pristine W(110), reaction TaCl5 → TaCl4* + Cl* at a full inhibitor layer of butanethiol (bound by BuSH → C4H9S* + ½ H2; 6.1 per nm²), less one molecule per cell,, 1.48 nm² periodic slab model by r²SCAN+rVV10 (remark: the inhibitors move aside, over an unknown barrier; the reference layer relaxed to a lower form) -> d(Ta–Cl) of the reacting pair at the TS 3.49 Å, d(Cl–W) of the reacting pair at the TS 2.41 Å